According to LDA, GeSi2N4 (space group P21/m) ((001) biaxial strain, ε = +2%) has a longest distance from Si to its first shell of neighbours of 1.766 Å and a strain normal to the (001) plane of -1.539 %.

According to PBE, CeNiSi2 (space group Cmcm) ((001) biaxial strain, ε = -3%) has a longest distance from Si to its first shell of neighbours of 2.405 Å and a strain normal to the (001) plane of 2.050 %.

At the r²SCAN level, Sn4GeSi7 (space group Cm) (-1% uniaxial strain parallel to [010]) shows a longest distance from Si to its first shell of neighbours of 2.619 Å and a mean transverse strain of 0.233 %.

According to PBE, NbWSi4 (space group C2/m) ((100) biaxial strain, ε = +1.5%) has a longest distance from Si to its first shell of neighbours of 2.743 Å and a strain normal to the (100) plane of -0.576 %.

According to r²SCAN, PtPdSi2 (space group Pmn21) (-1.5% uniaxial strain parallel to [010]) has a longest distance from Si to its first shell of neighbours of 2.814 Å and a mean transverse strain of 0.465 %.

At the PBEsol level, Sn2GeSi5 (space group Cm) (-2% uniaxial strain parallel to [100]) shows a longest distance from Si to its first shell of neighbours of 2.557 Å and a mean transverse strain of 0.585 %.

According to PBEsol, GeSi5N8 (space group Pm) ((001) biaxial strain, ε = -0.8%) has a longest distance from Si to its first shell of neighbours of 1.757 Å and a strain normal to the (001) plane of 0.595 %.

At the PBEsol level, GeSi7 (space group Cm) (1 GPa) shows a longest distance from Si to its first shell of neighbours of 2.389 Å and a change in volume of -1.069 %.

At the PBEsol level, Zr2VRu3Si3 (space group Amm2) (+4.5% uniaxial strain parallel to [001]) shows a longest distance from Si to its first shell of neighbours of 2.787 Å and a mean transverse strain of -1.518 %.

At the r²SCAN level, Zr2TaNbSi4 (space group P2/m) (-1% biaxial strain in the (100) plane) shows a longest distance from Si to its first shell of neighbours of 2.677 Å and a strain normal to the (100) plane of 1.259 %.

At the PBEsol level, PbSiGe2 (space group Pmm2) (+0.8% uniaxial strain parallel to [100]) shows a longest distance from Si to its first shell of neighbours of 2.638 Å and a mean transverse strain of -0.206 %.

At the PBEsol level, Si2As3PO14 (space group P1) ((001) biaxial strain, ε = +2%) shows a longest distance from Si to its first shell of neighbours of 1.838 Å and a strain normal to the (001) plane of -1.300 %.

At the LDA level, Sn2GeSi (space group Pmm2) (+2% biaxial strain in the (001) plane) shows a longest distance from Si to its first shell of neighbours of 2.598 Å and a strain normal to the (001) plane of -1.876 %.

According to PBEsol, SiO2 (silicon dioxide) (space group Ama2) ((100) biaxial strain, ε = -1%) has a longest distance from Si to its first shell of neighbours of 1.622 Å and a strain normal to the (100) plane of 0.125 %.

According to PBEsol, Sn2GeSiO8 (space group Pm) ((001) biaxial strain, ε = -1.5%) has a longest distance from Si to its first shell of neighbours of 1.883 Å and a strain normal to the (001) plane of 1.723 %.

At the PBEsol level, TiIrSi (space group Pnma) (+1.2% uniaxial strain along [010]) shows a longest distance from Si to its first shell of neighbours of 2.716 Å and a mean transverse strain of -0.381 %.